First-principles data

a-InGaZnO4 at a low density of 4.75 g/cm³, O atom (bonded to 2 In and 1 Ga; 2.99 Å from the defect) at an O vacancy holding one H (charge -1; as H on metal; the missing O was bonded to 2 In and 1 Zn; nearest metals Zn at 1.8 Å, In at 2.3 Å, In at 2.3 Å, Ga at 3.2 Å and Ga at 3.7 Å) by LAK on r2SCAN geometries (remark: such values missed their lab check; a learned potential made the glass; metals trap two of the electrons, and in HSE06 such forms are almost never as stable as charge +1) -> quadrupole coupling C_Q of ¹⁷O 5.04 MHz
amorphous In-Ga-Zn oxide (In:Ga:Zn = 2:1:2), O atom (bonded to 3 In and 1 Zn at 1.93 to 2.41 Å), defect-free, quenched sample 2 by LAK on r2SCAN geometries (remark: such values missed their lab check; a learned potential made the glass) -> quadrupole coupling C_Q of ¹⁷O 3.41 MHz
amorphous oxide with a metal composition of In:Ga:Zn = 5:1:6, O atom (bonded to 4 Zn at 1.89 to 2.03 Å) (the higher in coupling of 2 such), quenched, defect-free, sample ID 2 by r2SCAN (remark: such values missed their lab check; a learned potential made the glass) -> quadrupole coupling C_Q of ¹⁷O 2.14 MHz, field-gradient asymmetry η 0.87
amorphous oxide with a metal composition of In:Ga:Zn = 2:1:1, O atom (bonded to 2 In, 1 Ga and 1 Zn; 3.94 Å from the defect) at an O vacancy (charge 0; the missing O was bonded to 2 In and 1 Ga; nearest metals Ga at 1.6 Å, In at 1.9 Å, In at 2.6 Å, Zn at 2.7 Å and Zn at 2.9 Å) by LAK on r2SCAN geometries (remark: such values missed their lab check; a learned potential made the glass) -> quadrupole coupling C_Q of ¹⁷O 2.78 MHz
indium gallium oxide (amorphous, 1 In per 2 Ga), O atom (bonded to 2 In and 1 Ga at 1.92 to 2.14 Å), quenched, defect-free, sample ID 2 by r2SCAN with semicore states (remark: such values missed their lab check; a learned potential made the glass) -> quadrupole coupling C_Q of ¹⁷O 5.58 MHz
gallium zinc oxide (amorphous, 5 Ga per 1 Zn), O atom (bonded to 3 Ga at 1.83 to 2.00 Å), quenched, defect-free, sample ID 1 by HSE06 on r2SCAN geometries (remark: such values missed their lab check; a learned potential made the glass) -> quadrupole coupling C_Q of ¹⁷O 3.84 MHz
amorphous In-Ga-Zn oxide (In:Ga:Zn = 1:1:2), O atom (bonded to 1 In and 3 Zn; 3.75 Å from the defect) at an O vacancy holding one H (charge +1; as H on metal; the missing O was bonded to 1 In and 2 Zn; nearest metals Zn at 1.8 Å, Zn at 1.9 Å, In at 2.8 Å, Zn at 2.8 Å and Zn at 3.3 Å) by LAK on r2SCAN geometries (remark: such values missed their lab check; a learned potential made the glass) -> quadrupole coupling C_Q of ¹⁷O -2.60 MHz
amorphous In-Ga oxide (In:Ga = 2:1), O atom (bonded to 3 In and 1 Ga at 1.86 to 2.55 Å), defect-free, quenched sample 1 by r2SCAN (remark: such values missed their lab check; a learned potential made the glass) -> quadrupole coupling C_Q of ¹⁷O -3.26 MHz, field-gradient asymmetry η 0.64
indium zinc oxide (amorphous, 1 In per 3 Zn), O atom (bonded to 2 In and 2 Zn; 3.45 Å from the defect) at interstitial H (charge -1; as a hydroxyl; nearest metals Zn at 2.6 Å, In at 2.7 Å, In at 2.8 Å, Zn at 2.9 Å and Zn at 2.9 Å) by LAK on r2SCAN geometries (remark: such values missed their lab check; a learned potential made the glass; it may ionize in a larger cell; metals trap two of the electrons, and in HSE06 such forms are almost never as stable as charge +1) -> quadrupole coupling C_Q of ¹⁷O 1.99 MHz
amorphous In-Ga-Zn oxide (In:Ga:Zn = 1:3:2), O atom (bonded to 2 Ga and 1 Zn; 2.58 Å from the defect) at an O vacancy holding one H (charge -1; as H on metal; the missing O was bonded to 2 In, 1 Ga and 1 Zn; nearest metals Ga at 1.8 Å, In at 1.9 Å, Zn at 2.6 Å, In at 3.0 Å and Ga at 3.6 Å) by r2SCAN (remark: such values missed their lab check; a learned potential made the glass; it may ionize in a larger cell; metals trap two of the electrons, and in HSE06 such forms are almost never as stable as charge +1) -> quadrupole coupling C_Q of ¹⁷O 4.56 MHz, field-gradient asymmetry η 0.44
gallium zinc oxide (amorphous, 1 Ga per 2 Zn), O atom (bonded to 1 Ga and 2 Zn; to 1 Ga and 3 Zn without the defect; 2.79 Å from the defect) at an O vacancy holding one H (charge -1; as H on metal; the missing O was bonded to 4 Zn; nearest metals Zn at 1.6 Å, Zn at 1.8 Å, Zn at 1.9 Å, Zn at 2.1 Å and Zn at 2.9 Å) by HSE06 on r2SCAN geometries (remark: such values missed their lab check; a learned potential made the glass; it may ionize in a larger cell; metals trap two of the electrons, and in HSE06 such forms are almost never as stable as charge +1) -> quadrupole coupling C_Q of ¹⁷O 4.44 MHz
amorphous oxide with a metal composition of In:Ga:Zn = 4:2:3, O atom (bonded to 2 In and 2 Ga; 3.03 Å from the defect) at an O vacancy holding one H (charge -1; as H on metal; the missing O was bonded to 2 In and 1 Ga; nearest metals Ga at 1.7 Å, In at 2.1 Å, Zn at 2.7 Å, In at 3.4 Å and Zn at 3.5 Å) by HSE06 on r2SCAN geometries (remark: such values missed their lab check; a learned potential made the glass; it may ionize in a larger cell; metals trap two of the electrons, and in HSE06 such forms are almost never as stable as charge +1; includes a lasting rearrangement of the glass) -> quadrupole coupling C_Q of ¹⁷O 4.52 MHz
amorphous In-Ga-Zn oxide (In:Ga:Zn = 3:1:1), O atom (bonded to 4 In; 2.91 Å from the defect) at an O vacancy holding one H (charge +1; as H on metal; the missing O was bonded to 1 In and 3 Zn; nearest metals Zn at 2.0 Å, Zn at 2.1 Å, Zn at 2.4 Å, In at 2.5 Å and In at 3.0 Å) by r2SCAN (remark: such values missed their lab check; a learned potential made the glass) -> quadrupole coupling C_Q of ¹⁷O 3.26 MHz, field-gradient asymmetry η 0.86
amorphous oxide with a metal composition of In:Ga:Zn = 1:2:1, O atom (bonded to 1 In, 2 Ga and 1 Zn; 3.19 Å from the defect) at an O vacancy holding one H (charge -1; as H on metal; the missing O was bonded to 1 In, 2 Ga and 1 Zn; nearest metals Ga at 1.8 Å, In at 2.0 Å, In at 2.2 Å, Zn at 2.5 Å and In at 3.2 Å) by HSE06 on r2SCAN geometries (remark: such values missed their lab check; a learned potential made the glass; the structure isn't a minimum in HSE06; metals trap two of the electrons, and in HSE06 such forms are almost never as stable as charge +1) -> quadrupole coupling C_Q of ¹⁷O 2.20 MHz
amorphous oxide with a metal composition of In:Ga:Zn = 3:1:2, O atom (neighbours Zn at 1.99 Å (which has 4 O), In at 2.14 Å (5 O), In at 2.30 Å (5 O), In at 2.39 Å (4 O); 2.97 Å from the defect) at an O vacancy (charge 0; the missing O was bonded to 3 In and 1 Zn; nearest metals Zn at 1.5 Å, In at 2.0 Å, In at 2.4 Å, In at 2.7 Å and In at 3.4 Å) by r2SCAN (remark: such values missed their lab check; a learned potential made the glass; includes a lasting rearrangement of the glass) -> quadrupole coupling C_Q of ¹⁷O 0.30 MHz, field-gradient asymmetry η 0.84
amorphous In-Ga-Zn oxide (In:Ga:Zn = 5:1:3), O atom (bonded to 4 In; 3.97 Å from the defect) at an O vacancy (charge +2; the missing O was bonded to 4 In; nearest metals In at 2.1 Å, In at 2.4 Å, In at 2.5 Å, In at 2.6 Å and Zn at 3.7 Å) by r2SCAN (remark: such values missed their lab check; a learned potential made the glass; the sign means little, as η is near 1) -> quadrupole coupling C_Q of ¹⁷O -1.28 MHz, field-gradient asymmetry η 0.95